Q: What does rev-vdW-DF2 give for the (100) facet of ordered Cd0.8Hg0.2Se0.2Te0.8 (space group Imm2, no. 44) (thickness t = 9.1 Å)?
A: The E_vac − E_VBM is 5.44 eV.

Task: estimate the HSE06+D3(BJ) result for a Cl_S center (site 2 of 3) in ordered ReS1.5Te0.5 (space group P-1, no. 2) (1 in every 18 substituted) (remark: doubtful: it includes the strain energy of another functional's geometry).
Answer: energy of substitution 1.88 eV

Q: What does r2SCAN+rVV10 give for a neutral Ba_i center in Ba3N2NiO (space group P4/mmm, no. 123) (28 atoms per supercell, pure elements as reference)?
A: The defect formation energy is 3.44 eV.

Q: What does r2SCAN give for a Pb_Ag center in AgAu2InSb2 (space group P-4m2, no. 115) (1 in every 4 substituted)?
A: The cell length a is 4.692 Å, the lattice constant c is 6.668 Å, the mean dopant–neighbour distance over the 4 closest atoms is 2.966 Å and the lattice volume change on a per-atom basis is 2.636 %.

Task: estimate the PBEsol result for N3Ta4 (space group Fmmm, no. 69) (remark: doubtful: the k-mesh, or the interpolation on it, may be too coarse).
Answer: cell length a 6.153 Å and b 6.174 Å

Q: What does r2SCAN+rVV10 give for a neutral V_Y center (site 2 of 2) in As5SY6 (space group C2/m, no. 12) (36 atoms per supercell, pure elements as reference) (remark: doubtful: it includes the strain energy of another functional's geometry)?
A: The defect formation energy is 5.07 eV.

Q: What does HISS give for CuNiSiSr (space group P-6m2, no. 187)?
A: The average DOS within approximately ±0.2 eV of the Fermi level is 0.353 states/eV per atom.

Q: What does r2SCAN give for the (11-20) facet of As2Hg (space group P-3m1, no. 164) (thickness t = 5.5 Å)?
A: The workfunction is 4.34 eV.

Q: What does r2SCAN+SOC give for a neutral Al_Cu center in Al3Cu2Hf3Rh (space group P31m, no. 157) (54-atom host supercell)?
A: The average DOS within approximately ±0.4 eV of the Fermi level is 0.519 states/eV per atom.

Task: estimate the r2SCAN result for a Ba_Rb center in CuORb (space group I4/mmm, no. 139) (1 in every 12 substituted).
Answer: cell length a 9.465 Å, lattice constant c 5.821 Å, mean dopant–neighbour distance over the 4 closest atoms 2.665 Å and lattice volume change on a per-atom basis -0.266 %

Task: estimate the r2SCAN result for a neutral F_i center in Al5As4N (space group Cm, no. 8) (30 atoms per supercell, pure elements as reference).
Answer: defect formation energy -3.95 eV

Task: estimate the PBEsol result for the (110) facet of CoTeY3 (space group P21/m, no. 11) (thickness t = 10.4 Å).
Answer: surface formation energy 1.23 J/m²